| Crystal | Symmetry | Theory | Width of hyperbolic range [eV] | Mean interband ε2 from 800 to 2500 nm |
|---|---|---|---|---|
| YNiCu3 | Cmcm | DFT (r2SCAN) | 0.00 | 36 |
| Ba3Pd2Sn7 | Cmmm | DFT (r2SCAN) | 0.00 | 33 |
| La4In2O | I4/mmm | DFT (r2SCAN) | 0.00 | 31 |
| HfZr4Ag | P4/mmm | DFT (r2SCAN) | 0.00 | 47 |
| La2Ni4InGa | P-3m1 | DFT (r2SCAN) | 0.00 | 25 |
| Ir2PdZn8 | Immm | DFT (r2SCAN) | 0.00 | 36 |
| Ca4TlPb3 | P4/mmm | DFT (r2SCAN) | 0.00 | 35 |
| Sc4Pt2Zn5 | P2/m | DFT (r2SCAN) | 0.00 | 48 |
| La2Pd3Zn6 | P-62m | DFT (r2SCAN) | 0.00 | 47 |
| LaY5Ag4 | P4/mmm | DFT (r2SCAN) | 0.00 | 38 |
| YRh2 | P63/mmc | DFT (r2SCAN) | 0.00 | 61 |
| Mg2PdCu2 | R-3m | DFT (r2SCAN) | 0.00 | 43 |
| Sr2Pt3InSi4 | P-4m2 | DFT (r2SCAN) | 0.00 | 26 |
| SrGaSi | P-6m2 | DFT (r2SCAN) | 0.15 | 8.3 |
| YNi3Al2 | P6/mmm | DFT (r2SCAN) | 0.00 | 31 |
| CaPd2SiAs | I4mm | DFT (r2SCAN) | 0.00 | 20 |